At the r²SCAN level, cubic zirconium tungsten nitride (Zr3WN4) (#221) shows a computed band gap of 0.00 eV.
At the DD-r2SCANH with spin-orbit coupling level, tetragonal SeI2 (#136) shows a computed band gap of 1.34 eV.
At the r²SCAN level, cubic ordered Mg0.25Zn0.75Se (#215) shows a computed band gap of 2.13 eV.
According to HSE, ScSbTe (P4/nmm) has a computed band gap of 0.00 eV.
At the HSE level, delafossite InCuO2 (#166) shows a computed band gap of 1.73 eV.
At the HSE level, orthorhombic GaTeCl (#58) shows a computed band gap of 3.03 eV.
According to r²SCAN, YNbGe (P4/nmm) has a computed band gap of 0.00 eV.
According to HSE, cubic AlSrBaSbO6 (#216) has a computed band gap of 3.66 eV.